Calculated properties

Calculations on the boron-chlorine pair (B_Si–Cl_C) in 4H-SiC (4H polytype, charge -1, spin 1/2, on the hexagonal site of C and the quasi-cubic site of Si, about C1 symmetry, nucleus: C with 4 Si at 1.83 to 1.89 Å, 1.83 Å from the atom with the most spin) with HSE06 yield an isotropic HFCC for ¹³C of 32.8 MHz, a ¹³C anisotropic hyperfine parameter b (A∥ = a + 2b) of 1.98 MHz, a Voronoi atomic spin population ρ of 0.032 electrons, a s-orbital spin population in the atom's PAW sphere of 0.004 electrons and a p-orbital spin population in the atom's PAW sphere of 0.005 electrons.